Mg2K2SbAs (Imma, orthorhombic)
functional: DFT-PBEsol
compression modulus: 25 GPa

GeNiSi (F-43m, cubic)
functional: DFT-PBE
density of states within about 0.2 eV of the Fermi energy: 0.340 states/eV per atom
avg. Fermi velocity v_F: 7.658 10⁵ m/s

Ru2LuSi2 (I4/mmm, tetragonal), Ni dopant on a Si site, 1 in 10
functional: optB88-vdW
remark: doubtful: it includes the strain energy of another functional's geometry
substitutional energy: 2.1 eV

AuScGe(11-20) slab (P63mc, hexagonal), 6.5 Å film
functional: DFT-PBEsol
density of states within about 0.2 eV of the Fermi energy: 0.754 states/eV per atom

VRu3Zr3Si2(10-10) slab (P-62m, hexagonal), 22.9 Å film
functional: DFT-PBE
density of states within about 0.2 eV of the Fermi energy: 0.762 states/eV per atom

SnGeSi14 (Amm2, orthorhombic)
functional: GFN1-xTB (tight binding)
compression modulus: 82 GPa

HgZnTe2(11-20) slab (R3m, rhombohedral), 11.3 Å film
functional: DFT-HSE06
valence band maximum below the vacuum level: 5.5 eV

TaTiGe2Si2 (C2, monoclinic)
functional: DFT-PBEsol
lattice parameter a: 4.877 angstrom
b: 8.427 angstrom
lattice constant c: 4.984 angstrom
theoretical density: 7.996 g/cm³
average nearest-neighbor distance: 2.576 angstrom
angle β between the conventional lattice vectors a and c: 119.3 °

ZnCdSe2 (P-4m2, tetragonal)
functional: DFT-PBE
average volume per atom: 27 Å3/atom

hexagonal WC (P-6m2, hexagonal), Mo dopant on a W site, 12.5% Mo
functional: DFT (LDA)
density of states within about 0.4 eV of the Fermi energy: 0.165 states/eV per atom

K2Se (I4/mmm, tetragonal), P dopant on a Se site, under +1.5% of biaxial strain in the (001) plane, 1 in 8
functional: r²SCAN+D3(BJ)
net μ_spin per cell: 1 Bohr magnetons
maximum local spin moment: 0.326 Bohr magnetons

VSnO4 (Cmmm), neutral V vacancy, 24-atom cell
functional: DFT-PBEsol
spin polarisation in the vicinity of the Fermi level: -8.20 %
net μ_spin per cell: 0.156 Bohr magnetons

Na4H3F(110) slab (P4/mmm, tetragonal), 9.5 Å film
functional: DFT-PBE
valence band maximum below the vacuum level: 4.3 eV

InAl5 (C2/m), neutral Al vacancy (site 1 of 3), 36-atom cell, In-rich
functional: DFT-PBE
remark: doubtful
formation energy: 0.3 eV

Pt2Au (C2/c)
functional: EAM (force field)
average volume per atom: 16 Å3/atom

MoTi3Zr2N6 (Cm, monoclinic)
functional: PET-OMat-S (machine-learned potential)
modulus of rigidity (Hill average): 126.0 GPa
Young's modulus (Voigt–Reuss–Hill average): 323.7 GPa
highest Gamma-point phonon wavenumber of the calculated cell: 624.4 1/cm
ν_VRH: 0.285
aggregate compressional wave velocity V_P: 7.960 km s⁻¹
polycrystalline transverse sound velocity: 4.366 km s⁻¹